DFT results

With DFT-PBEsol, we obtain for wurtzite ZnS with Ca on 8.33% of the cation sites (stress-free, one quasi-random Zn44Ca4S48 cell, single domain) (remark: not checked against measurements) a second-order elastic constant C11 of 112 GPa, a second-order elastic constant C12 of 59 GPa, a second-order elastic constant C13 of 49 GPa, a second-order elastic constant C33 of 110 GPa and a second-order elastic constant C44 of 25 GPa. With hybrid DFT (HSE06), we obtain for wurtzite AlN with Sr on 25% of the cation sites and Ge on 25% of the cation sites (stress-free, one quasi-random Al24Sr12Ge12N48 cell, single domain) (remark: not checked against measurements) a second-order elastic constant C11 of 237 GPa, a second-order elastic constant C12 of 112 GPa, a second-order elastic constant C13 of 86 GPa, a second-order elastic constant C33 of 249 GPa and a second-order elastic constant C44 of 72 GPa. Calculations on vacancy-compensated, anion-doped Pca2₁ Hf0.5Zr0.5O2 with N on 3.12% of anion sites and 1.56% of O sites empty (single-domain (111) epitaxial film at 0% in-plane biaxial strain, single Hf16Zr16O61N2 SQS, 1 ∥ long axis, 3 ∥ polarization defined relative to the fluorite phase) with r2SCAN+rVV10 (remark: not checked against measurements) yield a second-order elastic constant C11 of 389 GPa, a second-order elastic constant C22 of 397 GPa, a second-order elastic constant C33 of 400 GPa, a second-order elastic constant C23 of 134 GPa, a second-order elastic constant C13 of 118 GPa and a second-order elastic constant C12 of 152 GPa. With DFT (LDA), we obtain for Zn0.67Mg0.33O (wurtzite), Be content 4.17% of cation sites (zero stress, one Zn30Mg16Be2O48 special quasirandom structure (SQS), single-domain) (remark: not checked against measurements) a second-order elastic constant C11 of 217 GPa, a second-order elastic constant C12 of 128 GPa, a second-order elastic constant C13 of 115 GPa, a second-order elastic constant C33 of 211 GPa and a second-order elastic constant C44 of 44 GPa. With DFT-PBEsol, we obtain for Hf0.5Zr0.5O2 (polar orthorhombic, No. 29) doped with Sc and W on 12.5% and 6.25% of the cation sites respectively (fully relaxed (zero stress), one Hf13Zr13Sc4W2O64 SQS realization, single ferroelectric domain, Voigt axes 1 ∥ long lattice vector and 3 ∥ P counted from fluorite) (remark: not checked against measurements) a second-order elastic constant C11 of 324 GPa, a second-order elastic constant C22 of 359 GPa, a second-order elastic constant C33 of 359 GPa, a second-order elastic constant C23 of 117 GPa, a second-order elastic constant C13 of 94 GPa and a second-order elastic constant C12 of 122 GPa. With r2SCAN+rVV10, we obtain for wurtzite GaN with Sr on 25% of the cation sites and Si on 25% of the cation sites (stress-free, one quasi-random Ga24Sr12Si12N48 cell, single domain) (remark: not checked against measurements) a second-order elastic constant C11 of 219 GPa, a second-order elastic constant C12 of 110 GPa, a second-order elastic constant C13 of 84 GPa, a second-order elastic constant C33 of 254 GPa and a second-order elastic constant C44 of 66 GPa. With r2SCAN+rVV10, we obtain for polar orthorhombic (Pca21) Hf0.25Zr0.75O2 with Mg on 3.12% of the cation sites and compensating vacancies on 1.56% of the O sites (stress-free, one quasi-random Zr24Hf7MgO63 cell, single domain, axis 1 the long one and 3 along the polarization as counted from fluorite) (remark: not checked against measurements) a second-order elastic constant C11 of 364 GPa, a second-order elastic constant C22 of 382 GPa, a second-order elastic constant C33 of 381 GPa, a second-order elastic constant C23 of 126 GPa, a second-order elastic constant C13 of 110 GPa and a second-order elastic constant C12 of 142 GPa.